DFT results

Calculations on Li3Mn2O5 (P-1) with r2SCAN+U yield a net magnetic moment μ of 0.7 μ_B/atom.

With r²SCAN, we obtain for HfNb3Co8 (R3m) a net magnetic moment μ of 1.0 μ_B/atom.

Calculations on CuBeP (F-43m) with HSEsol yield a net magnetic moment μ of 0.0 μ_B/atom.

With GGA-PBE, we obtain for ordered EuSe0.5S0.5 (R-3m) a net magnetic moment μ of 3.5 μ_B/atom.

With r2SCAN+rVV10, we obtain for RbCaAlF6 (F-43m) a net magnetic moment μ of 0.0 μ_B/atom.

Calculations on K3Au3As2 (R-3m) with r²SCAN yield a net magnetic moment μ of 0.0 μ_B/atom.

With r²SCAN, we obtain for BaRh2Pb2 (I4/mmm) a net magnetic moment μ of 0.0 μ_B/atom.

Calculations on LaOsC (P4_2/mmc) with GGA-PBE yield a net magnetic moment μ of 0.0 μ_B/atom.